When the dissociative attachment process e + MnOF → F⁻ + MnO in the gas phase is calculated with B2GP-PLYP-D3(BJ)//ωB97X-D3(BJ) (remark: not checked against measurements), the Eth (thermochemical, 0 K) is 1.71 eV.
When the second intermediate in the aqueous cleavage of the Si-Si bond of Si(SiH3)F2-SiH3 (a cluster model of silicon) by HF2⁻ (3 further explicit waters, etchant at 1 mol/L, associative path; at this point: adduct) is calculated with ωB97M-V/SMD//B3LYP-D4, the WBI of the Si–Si bond to the leaving group is 0.80, the IAO charge on the central Si atom is 1.37 e and the IAO-derived partial atomic charge on the Si being displaced is 0.18 e.
We ran DD-PBE0 on O_i defect in amorphous In-Ga oxide, cation ratio In:Ga = 2:1 (at a site where it rests at charge 0 as a peroxide ion, with O bonded to Ga at 1.90 Å, In at 2.28 Å, and O bonded to Ga at 1.89 Å, In at 2.48 Å) (remark: a learned potential made the glass; not checked against measurements, and a related check on crystals missed; a single hole may be bound too weakly; one site in one model; a lower form of another sort isn't counted) and found that its effective electron–electron correlation energy U is -0.85 eV.
When the gas-phase reaction MoCp(allyl)(CO)2 + NH3 → Mo(allyl)(NH2)(CO)2 + CpH is calculated with ωB97M-V//PBE0-D3(BJ) (remark: not checked against measurements; the barrier from the reactants' complex may be much higher), the enthalpy of activation at 298 K (one step, relative to separated reactants) is 219.7 kJ/mol, the activation Gibbs energy ΔG‡ at 298 K and 1 bar for a single step, with separated reactants as the zero of energy is 264 kJ/mol, the activation Gibbs energy ΔG‡ at 500 K and 1 bar for a single step, with separated reactants as the zero of energy is 295 kJ/mol and the activation Gibbs energy ΔG‡ at 700 K and 1 bar for a single step, with separated reactants as the zero of energy is 326 kJ/mol.
We ran r2SCAN + Boltzmann transport with a constant mean free path on antiperovskite Y3InC (r2SCAN structure) (remark: this method missed its lab check; its Fermi surface is small, so slight doping could change this greatly) and found that its ordinary low-field Hall coefficient RH at 295 K (negative for electrons) is -194 ×10⁻¹⁰ m³/C.
When the reaction NbBr5(g) + 13/4 SiH3N(CH3)2(g) → NbSi2(s) + 5/4 SiBr4(g) + 13/4 CH3NCH2(g) + 13/2 H2(g) is calculated with rev-vdW-DF2 (remark: this method missed its lab check, putting depositions too far uphill), the electronic energy of reaction is 2.71 eV, the ΔrG at 200 °C, pi = 1 bar for every gas is -1.83 eV, the ΔrG at 300 °C, pi = 1 bar for every gas is -2.61 eV and the ΔrG at 400 °C, pi = 1 bar for every gas is -3.41 eV.
We ran PBEsol on Hf0.5Zr0.5O2:Sc (Pca2₁, 6.25% cation-site substitution, 1.56% of O sites vacant for charge balance) ((111) film at -2% biaxial strain, one quasi-random Hf15Zr15Sc2O63 cell, uniform polarization reversal with the polar and spacer layers swapping roles) (remark: the same calculation in r2SCAN+rVV10 missed its lab check; real films switch at far lower fields) and found that its Ec,int from the path's maximum slope, forward direction is 9.6 MV/cm and its intrinsic Ec from the steepest slope of the path (backward) is 8.2 MV/cm.
We ran r²SCAN on wurtzite-structure GaN with an overall cation-site Sc fraction of 33.3% and the dopants placed only in every other basal plane (stress-free, Ga32Sc16N48 cell, lowest unconstrained path found for polarization reversal in 48 formula units) (remark: not checked against measurements) and found that its ferroelectric switching energy barrier is 82.8 meV per formula unit.
We ran RPBE//rev-vdW-DF2 on the reaction Al(CH3)Cl* → AlCl* + CH3* on Al-terminated RuAl(100) (remark: this method puts whole depositions too far uphill) and found that its surface reaction energy ΔE, each adsorbate in its own cell is 0.34 eV.
We ran r2SCAN+rVV10 on W(NtBu)2(NMe2)2 adsorbed on α-cristobalite SiO2(101) with 2.4 OSiMe3 and 2.4 OH per nm² (coverage 0.61 per nm², intact) (remark: not checked against measurements; one of several forms of this termination) and found that its ΔE_ads (negative means binding) is -0.83 eV.
When the second transition state in the aqueous cleavage of the Si-Si bond of SiH-Si at a corner of a ten-atom cage cut from silicon and capped with H, as on a (111) face (a cluster model of silicon) by water (3 further explicit waters, in pure water, associative path; at this point: Si-Si breaks) is calculated with B3LYP-D4/C-PCM, the Si–Si distance to the leaving group is 2.669 angstrom and the imaginary-mode frequency νi (magnitude) is 111 cm^-1.
When the gas-phase dissociative ionization e⁻ + BH2(OMe) → BH(OMe)⁺ + H + 2 e⁻ is calculated with CCSD(T)//ωB97X-D3(BJ) (remark: not checked against measurements), the Eth (thermochemical, 0 K) is 10.76 eV.
We ran r2SCAN+rVV10 on monoclinic (P21/c) Hf0.75Zr0.25O2 with La on 12.5% of the cation sites and compensating vacancies on 3.12% of the O sites (stress-free, one quasi-random Hf21Zr7La4O62 cell) and found that its mean net Bader charge of La is 2.15 e, its mean net Bader charge of Hf is 2.71 e, its mean net Bader charge of Zr is 2.67 e and its mean net Bader charge of O is -1.36 e.
When monoclinic (P21/c) ZrO2 with Al on 6.25% and Ce on 3.12% of cation sites and compensating vacancies on 1.56% of O sites (stress-free, one quasi-random Zr29Al2CeO63 cell) is calculated with PBEsol (remark: not checked against measurements), the total energy relative to the ferroelectric orthorhombic phase (Pca21) is -42.2 meV per formula unit.
We ran r²SCAN on Ta-doped InGaZnO4 (R3m, 25% of Ga sites substituted, 3.1×10²¹ cm⁻³) (crystal with Ga and Zn in separate layers, periodic array of neutral dopants, at the undoped r2SCAN lattice, no spin-orbit coupling) (remark: the same calculation in HSE06 missed its lab check; the band is ill-defined, so it's taken as rigid; dopant states pin the Fermi level, so the carrier count is an estimate) and found that its Fermi level position above the VBM is 4.127 eV and its optical band gap widening is 2.375 eV.
We ran LDA on HfO2:In (Pca2₁, 6.25% cation-site substitution, 1.56% of O sites vacant for charge balance) ((001) film at +2% biaxial strain, one quasi-random Hf30In2O63 cell, single domain, axis 1 the long one and 3 along the polarization as counted from fluorite) (remark: not checked against measurements) and found that its elastic stiffness C44 is 85 GPa, its elastic stiffness C55 is 78 GPa and its elastic stiffness C66 is 109 GPa.
When a dangling bond of N3≡Ga• type near the Al0.25Ga0.75N(0001)/Al2O3 interface (0.9 Å into the Al0.25Ga0.75N from interface 1, the Ga face, (0001), of Al0.25Ga0.75N against Al2O3, total charge 0, reaction: Ga-H + HF → Ga-F + H2) is calculated with HISS + transition-state theory with a kT/h prefactor (remark: one path at one site in one model; an end point may not be fully relaxed; the products have a lower arrangement; not checked against measurements), the log10(k_rev/s⁻¹) with zero-point energy correction at 125 °C is 1.4 and the log10(k_rev/s⁻¹) with zero-point energy correction at 400 °C is 6.3.
We ran r²SCAN on an O atom (bonded to 4 Ga; 3.52 Å from the defect) at an O vacancy holding two H (charge 0; as two H on metals; the missing O was bonded to 3 Ga; nearest metals Ga at 1.8 Å, Ga at 2.0 Å, Ga at 2.4 Å, Ga at 2.8 Å and Zn at 3.2 Å) in amorphous mixed oxide of indium, gallium and zinc in the atomic proportions 1:4:1 (remark: not checked against measurements; a learned potential made the glass; with the core hole its sign may differ) and found that its O 1s BE shift (initial state only) vs. mean O BE of the defect-free film is -0.40 eV and its initial-state O 1s core-level binding energy shift relative to the same atom in the defect-free structure is -0.05 eV.
We ran r²SCAN on a Zn atom (with a share of the trapped electrons; neighbours O at 1.94, 2.11 and 2.11 Å; nearest metal Ga at 2.46 Å; 4.82 Å from the defect) at interstitial H (charge -1; as a hydroxyl; nearest metals In at 2.3 Å, In at 2.5 Å, Zn at 2.5 Å, In at 2.6 Å and In at 2.8 Å) in amorphous mixed oxide of indium, gallium and zinc in the atomic proportions 4:2:3 (remark: such values missed their lab check; a learned potential made the glass; metals trap two of the electrons, and in HSE06 such forms are almost never as stable as charge +1; the sign means little, as η is near 1) and found that its ⁶⁷Zn NMR quadrupolar coupling parameter C_Q is -21.9 MHz and its electric field gradient asymmetry parameter is 0.91.
We ran r2SCAN-D4//ωB97X-D3(BJ) on dissociative attachment of a free electron to an isolated PbS molecule producing Pb and S⁻ (remark: not checked against measurements; an atom's spin-orbit lowering may be too small) and found that its Eth (thermochemical, 0 K) is 1.74 eV.
We ran optB88-vdW//rev-vdW-DF2 on layer of Cl adatoms on the (321) surface of Mo (1.11 nm² cell) (remark: a forced packing, past saturation) and found that its E_f per adsorbate at 16.2 nm⁻² (average, referenced to Cl2(g)) is -1.64 eV.
We ran LAK on r2SCAN geometries on an O atom (bonded to 3 In; to 3 In and 1 Zn without the defect; 2.49 Å from the defect) at interstitial H (charge -1; as H on metal; nearest metals Zn at 1.6 Å, In at 1.9 Å, In at 2.9 Å, Zn at 3.1 Å and In at 3.5 Å) in amorphous indium zinc oxide with an atomic In:Zn ratio of 5:1 (remark: such values missed their lab check; a learned potential made the glass; usually not the lowest form at this charge) and found that its C_Q(¹⁷O) is 5.40 MHz.
When the etch step (*Si)2Si(OH)2 + H2O(g) → (*Si)Si(OH)3 + *SiH (H2O breaking the Si-Si back bond; once the site has reacted with 1 H2O) on Si(100)-(2×1), with one H on each dimer atom (1.18 nm² cell) is calculated with ωB97M-V//r2SCAN+rVV10 (remark: r2SCAN+rVV10 missed its lab check on barriers), the activation energy from the adsorbed state is 1.41 eV, the ETS relative to the separated reactants is 0.94 eV and the reverse activation barrier, Ea,rev is 1.93 eV.
We ran optB88-vdW//rev-vdW-DF2 on the reaction CO* → C* + O* on Mo/N-terminated β-Mo2N(001) (remark: not checked against measurements) and found that its surface reaction energy ΔE, each adsorbate in its own cell is -1.08 eV.